Calculated properties

crystal	symmetry	system	theory	isomer shift against InSb (Sb) [mm/s]	quadrupole coupling (Sb) [mm/s]	field gradient Vzz (Sb) [×10²¹ V/m²]	field gradient's asymmetry (Sb)
FePt$_{5}$Sb	P4/mmm	121Sb Mössbauer spectroscopy	DFT (r2SCAN)	2.46	1.92	-4.38	0.00
Li2Ba2SbP	P-6m2	121Sb Mössbauer spectrum	r²SCAN+rVV10	1.62	-2.33	5.33	0.00
CsKTlSb	Amm2	121Sb Mössbauer spectroscopy	r²SCAN+rVV10	0.05	-3.42	7.80	0.14
Cu$_{2}$SbTe$_{2}$	P6$_{3}$/mmc	121Sb Mössbauer spectroscopy	r²SCAN+rVV10	-3.64	-8.37	19.1	0.00